Simulation summary

When a polar o-phase (Pca21) Hf0.5Zr0.5O2 (001) film with 6 layers of metal ions and vacuum on both sides (polar axis along c, alternating Hf/Zr layers, uptake of 2 HCl per 26 Å² on each face, face polarity labels taken from the as-cut slab) is calculated with LDA on r2SCAN+rVV10 geometries (remark: not checked against measurements; the film left that phase as it relaxed, and what it became depends on the search; sensitive to the arrangement of H), the vacuum level difference between the polar faces (positive minus negative) is 0.00 eV.

We ran r2SCAN+rVV10 on a polar o-phase (Pca21) ZrO2 (101) film with 8 layers of metal ions and vacuum on both sides (polarization along c, 1 NH2⁻ adsorbed on the positive surface and 1 H⁺ on the negative surface per 37 Å² cell) (remark: not checked against measurements; sensitive to the arrangement of H) and found that its vacuum level difference between the polar faces (positive minus negative) is 0.17 eV and its ΔIP vs. bare film (bulk VBM reference, mean of both surfaces) is -0.53 eV.

We ran r2SCAN on r2SCAN+rVV10 geometries on the 5-cation-layer free-standing R3 HfO2(111) slab (indexed on a 5.1 × 5.1 × 5.1 Å cell, with 2 H2O taken up on each face per 44 Å² cell, faces named by its polarization as cut) (remark: not checked against measurements; the film left that phase as it relaxed, and what it became depends on the search; sensitive to the arrangement of H) and found that its vacuum level difference between the polar faces (positive minus negative) is 0.00 eV.